EAM (force field) predicts that the (001) face of Pd in Fm-3m (9.8 Å film) has a γ_surf of 1.4 J m⁻². Measurements on Pd (fcc, Fm-3m) find a mean surface energy of 2.1 J/m².
BLYP gives the (11-20) face of LuYO3 in P3m1 (3.6 Å film) (remark: doubtful: it includes the strain energy of another functional's geometry) a γ_surf of 1.1 J m⁻².
DFT-PBEsol gives the (111) face of face-centered cubic Au (14.2 Å film) a γ_surf of 1.0 J m⁻². Experimentally, Au (fcc, Fm-3m) has a mean surface energy of 1.4 J/m².
vdW-DF-cx predicts that the (100) face of NaAs in P212121 (14.8 Å film) (remark: doubtful: it includes the strain energy of another functional's geometry) has a γ_surf of 0.6 J m⁻².
DFT-PBEsol predicts that the (11-20) face of Ga2PSb in P3m1 (4.1 Å film) (remark: doubtful: it includes the strain energy of another functional's geometry) has a γ_surf of 0.5 J m⁻².
PET-OMat-S (machine-learned potential) predicts that the (010) face of In2Sb2SeTe5 in Cm (6.4 Å film) has a γ_surf of 0.2 J m⁻².
DFT (r2SCAN) gives the (11-20) face of α-NaFeO2 in R-3m (6.1 Å film) (remark: not the ground state; doubtful: it includes the strain energy of another functional's geometry) a γ_surf of 1.1 J m⁻².
DFT (LDA) predicts that the (100) surface of B11 ZrAg in P4/nmm (6.9 Å film) (remark: doubtful: it includes the strain energy of another functional's geometry) has a γ_surf of 2.0 J m⁻².
PET-OMAD-S (machine-learned potential) gives the (11-20) face of Sn2SeTe in R-3m (4.4 Å film) a γ_surf of 0.2 J m⁻².
DFT (LDA) predicts that the (110) face of cubic AlP (3.9 Å film) has a γ_surf of 0.9 J m⁻².
PET-MAD-S 1.6 (machine-learned potential) gives the (001) surface of SnSiO4 in P-421m (11.9 Å film) a γ_surf of 2.7 J m⁻².
SevenNet-0 (machine-learned potential) predicts that the (100) surface of TaNbAsP in Imm2 (6.7 Å film) has a γ_surf of 1.8 J m⁻².